Simulation summary

HSE run on SrRuN3 (Cmcm, orthorhombic) finished: density of states N(E) averaged over approximately E_F ± 0.2 eV = 0.305 states/eV per atom
rev-vdW-DF2 run on Sn3Se4Te2 (P3m1, trigonal), in the unit cell of Mo3Se4Te2 finished: density of states N(E) averaged over approximately E_F ± 0.2 eV = 0.657 states/eV per atom
HSE run on Ti2TaV3C4 (P-3m1, trigonal) finished: density of states N(E) averaged over approximately E_F ± 0.2 eV = 0.316 states/eV per atom, spin polarization near E_F = 17.83 %, highest spin moment of any atom = 1.039 μ_B
GGA-PBEsol run on CrCu2ZnN (P4/mmm, tetragonal) finished: density of states N(E) averaged over approximately E_F ± 0.2 eV = 0.508 states/eV per atom, spin polarization near E_F = 25.86 %, Hill-averaged shear modulus G_H = 73.66 GPa, E_Hill = 191.9 GPa, single-crystal elastic constant C11 = 256.7 GPa, single-crystal elastic constant C12 = 87.61 GPa
SCAN run on Zr3Ta2AlC2 (P3m1, trigonal) finished: density of states N(E) averaged over approximately E_F ± 0.2 eV = 0.614 states/eV per atom
r²SCAN run on TiTa2Nb6 (P-31m, trigonal), in the unit cell of TiTa2Mo6 finished: density of states N(E) averaged over approximately E_F ± 0.2 eV = 1.171 states/eV per atom
optB86b-vdW run on PdO2F (C222_1, orthorhombic), in the unit cell of NiO2F finished: density of states N(E) averaged over approximately E_F ± 0.2 eV = 0.388 states/eV per atom
GGA-PBEsol run on Co8NiAg (P3m1, trigonal) finished: density of states N(E) averaged over approximately E_F ± 0.2 eV = 0.807 states/eV per atom, spin polarization near E_F = -60.63 %, highest spin moment of any atom = 1.664 μ_B
rMS-RPBEl run on Hf2Ge (I4/mcm, tetragonal) finished: density of states N(E) averaged over approximately E_F ± 0.2 eV = 0.404 states/eV per atom
HSE run on In6Ag2Ga (P-3m1, trigonal) finished: density of states N(E) averaged over approximately E_F ± 0.2 eV = 0.313 states/eV per atom
GGA-PBEsol run on Co2PtNi2Al3 (Pmm2, orthorhombic) finished: density of states N(E) averaged over approximately E_F ± 0.2 eV = 0.596 states/eV per atom
r²SCAN run on Ir8CuAg (P4/m, tetragonal) finished: density of states N(E) averaged over approximately E_F ± 0.2 eV = 0.855 states/eV per atom
optPBE-vdW run on MnAu2Ag6 (P-1, triclinic) finished: density of states N(E) averaged over approximately E_F ± 0.2 eV = 0.357 states/eV per atom, spin polarization near E_F = -21.96 %, highest spin moment of any atom = 3.920 μ_B
r²SCAN+rVV10 run on TiMnTe4 (C2/m, monoclinic), biaxially strained by +1.6% in the (100) plane finished: density of states N(E) averaged over approximately E_F ± 0.2 eV = 0.402 states/eV per atom, spin polarization near E_F = 54.60 %, highest spin moment of any atom = 3.725 μ_B, E_strain = 2.555 meV/atom, average in-plane stress (σ_xx + σ_yy)/2 (tensile > 0) = 0.993 GPa
r²SCAN-L run on MnFe2PdPt2 (P4mm, tetragonal) (remark: not the ground state) finished: density of states N(E) averaged over approximately E_F ± 0.2 eV = 0.630 states/eV per atom, spin polarization near E_F = -51.58 %, highest spin moment of any atom = 3.895 μ_B
MS2 run on NbPt3 (Pm-3m), on the lattice of NbIr3 finished: density of states N(E) averaged over approximately E_F ± 0.2 eV = 1.237 states/eV per atom, Fermi velocity averaged over the Fermi surface = 2.709 10⁵ m/s